near-interface W_Si in the SiO2/Si3N4 system, 1.2 Å into the amorphous SiO2 from interface 2, at a site bonded to 1 N + 3 O, Fermi level at the VBM of amorphous Si3N4, against bcc W and Si by r2SCAN (remark: one site in one model; includes a wider rearrangement of the stack; not checked against measurements) => formation energy for a defect charge of -1 7.12 eV
monoclinic hafnium oxide, strontium-for-hafnium substitution complexed with a zirconium-for-hafnium substitution (SrHf–ZrHf), charge -1, spin 1/2, about C1 symmetry, nucleus: Hf with 7 O at 2.02 to 2.42 Å, 2.03 Å from the atom with the most spin by r2SCAN on HSE06 geometries (remark: the isotropic part lacks core polarization) => ¹⁷⁷Hf Fermi contact hyperfine interaction -21.4 MHz, axial part (A∥ − A_iso)/2 of the ¹⁷⁷Hf hyperfine tensor -0.81 MHz